{"compound": "KBaScSiO5", "space_group": "P63/mmc", "method": "r²SCAN", "net magnetization [μB/atom]": 0.00}
{"compound": "Cd2F7Pm", "space_group": "P63/mmc, No. 194", "method": "r2SCAN+rVV10", "remark": "4f moments left out", "net magnetization [μB/atom]": 0.00}
{"compound": "MgTe5Zn4", "space_group": "I-4, No. 82", "method": "r2SCAN+rVV10", "ρ_calc [g/cm^3]": 5.27, "decomposition energy (negative if stable) [meV per atom]": 10, "cohesive energy of the solid [eV atom⁻¹]": 2.73}
{"compound": "burnt lime", "space_group": "P63/mmc, No. 194", "expt.": "CaO (rock-salt, Fm-3m): band gap = 7.09 eV", "method": "DD-r2SCANH", "calculated band gap Eg [eV]": 6.40}